Computed values

HSE06 hybrid DFT run on Al₃Ru [P4₂/mnm, #136] finished: calculated direct band gap = 1.24 eV, calculated fundamental gap including spin–orbit effects = 0.48 eV
r²SCAN+rVV10 run on Al₂Cl₈Hg [C2/c, #15] finished: calculated direct band gap = 3.05 eV, calculated fundamental gap including spin–orbit effects = 3.05 eV